Computed values

When phosphorus on the selenium site (site 2 of 2) in Al<sub>2</sub>Cu<sub>2</sub>Se<sub>3</sub>Te in C2 (1 in 12) is calculated with PET-OMat-S (machine-learned potential), the substitutional energy is 0.70 eV.
When Ag substituting for Nb in L12 NbRu3 in Pm-3m (1 in 8) is calculated with r2SCAN meta-GGA (remark: doubtful), the substitutional energy is 3.35 eV.